First-principles data

[r²SCAN] orthorhombic AuSr₂GeSi₂ in No. 69: average imaginary part of the interband relative permittivity (800–2500 nm) = 15
[r²SCAN] monoclinic CsAuI₄O₁₂ in No. 5: electron effective mass along a direction 6° from [100] = 2.5 m_e, electron mass 6° off the ab-plane normal = 16 m_e, electron effective mass me* along the b direction = 19 m_e
[r2SCAN+rVV10] monoclinic SnK₂AsH in No. 11: Bader partial charge averaged over K sites = 0.77 e, Bader partial charge averaged over Sn sites = 0.22 e, Bader partial charge averaged over As sites = -1.22 e, Bader partial charge averaged over H sites = -0.54 e
[r²SCAN] monoclinic Co₃V₂MgSb₃ in No. 9: Bader partial charge averaged over Mg sites = 1.61 e, Bader partial charge averaged over V sites = 1.08 e, Bader partial charge averaged over Co sites = -0.84 e, Bader partial charge averaged over Sb sites = -0.41 e
[r²SCAN] orthorhombic PuY₂CeO₈ in No. 47: average volume per atom = 12.7 Å³/atom
[r²SCAN] tetragonal Al₂CuY₃ in No. 123: imaginary part of the interband dielectric function at 3 eV = 13, imaginary part of the interband dielectric function at 5 eV = 6.3
[r2SCAN+rVV10] triclinic ScNH₃Cl₃ in No. 2: Bader partial charge averaged over Sc sites = 2.03 e, Bader partial charge averaged over N sites = -1.24 e, Bader partial charge averaged over H sites = 0.44 e, Bader partial charge averaged over Cl sites = -0.70 e
[r²SCAN] CrPTe in P213: pressure derivative of the band gap = 29.3 meV/GPa, computed derivative of the band gap with respect to ln V = -2.45 eV, computed volume deformation potential of the minimum direct band gap = -2.55 eV, fractional change in magnetic moment per fractional change in volume = 0.55, bulk modulus B = 83.6 GPa
[r²SCAN] orthorhombic NdPrLa₂O₄Se₃ in No. 38 (remark: 4f levels left out): computed minimum direct energy gap = 1.86 eV
[r²SCAN] orthorhombic Ga₃Hf₂ in No. 43: imaginary part of the interband dielectric function at 0.5 eV = 52, imaginary part of the interband dielectric function at 0.75 eV = 35, imaginary part of the interband dielectric function at 1 eV = 25, imaginary part of the interband dielectric function at 1.25 eV = 24, imaginary part of the interband dielectric function at 1.5 eV = 25, imaginary part of the interband dielectric function at 2 eV = 23
[r²SCAN] orthorhombic CuPd₁₄Te in No. 38: average volume of palladium atoms by Bader partitioning = 15.2 Å3, average volume of copper atoms by Bader partitioning = 11.3 Å3, average volume of tellurium atoms by Bader partitioning = 17.5 Å3
[r2SCAN+U] Ag3UCl8 in C222: Bader partial charge averaged over Ag sites = 0.60 e, Bader partial charge averaged over U sites = 2.52 e, Bader partial charge averaged over Cl sites = -0.54 e
[r2SCAN+rVV10] triclinic CdGaF₅·7H₂O in No. 2: electric field gradient Vzz at Cd = 1.49 ×10²¹ V/m², EFG asymmetry parameter η at the Cd site = 0.68, electric field gradient Vzz at Ga = 1.90 ×10²¹ V/m², EFG asymmetry parameter η at the Ga site = 0.10, Ga quadrupolar coupling constant CQ (absolute value) = 7.84 MHz, highest NQR transition frequency for Ga = 3.93 MHz
[r²SCAN] tetragonal Al₆AuCuY₂ in No. 99: yttrium 4d occupation number per atom = 2.2, mean energy of the filled yttrium 4d states measured from the Fermi level = -2.22 eV, copper 3d occupation number per atom = 9.7, mean energy of the filled copper 3d states measured from the Fermi level = -3.90 eV, gold 5d occupation number per atom = 9.5, mean energy of the filled gold 5d states measured from the Fermi level = -5.98 eV
[r²SCAN] monoclinic Mo₂Ag₂O₇ in No. 12: dNN(Mo–O) = 1.75 Å, dNN(Ag–O) = 2.34 Å
[r²SCAN] orthorhombic SnCrCuSe₄ in No. 74: K/μ = 2.05, longitudinal wave velocity = 4.49 km/s, speed of sound (transverse waves) = 2.44 km/s, average speed of sound = 2.72 km/s, Debye temperature θD = 289 K, amorphous limit of the lattice thermal conductivity = 0.66 W/m-K